r²SCAN on HSE06 geometries gives Al on N's site in wurtzite AlN (P63mc) (charge 0, spin 1, about C3v symmetry, nucleus: Al with 4 Al at 2.29 to 2.33 Å, part of the defect and with the most spin) (remark: the isotropic part lacks core polarization) a ²⁷Al isotropic hyperfine coupling constant of 9.07 MHz and an axial part b of the aluminum-27 hyperfine interaction (A∥ = A_iso + 2b) of -31.3 MHz.

r²SCAN on HSE06 geometries predicts that an interstitial H atom next to a C-on-Al substitution (H_i–C_Al) in α-Al2O3 (R-3c) (charge -1, spin 1/2, about C1 symmetry, nucleus: Al with 6 O at 1.84 to 2.13 Å, 3.08 Å from the atom with the most spin) (remark: this charge is never the stable one; the isotropic part lacks core polarization) has a ²⁷Al isotropic hyperfine coupling constant of 12.5 MHz and an axial part b of the aluminum-27 hyperfine interaction (A∥ = A_iso + 2b) of 1.42 MHz.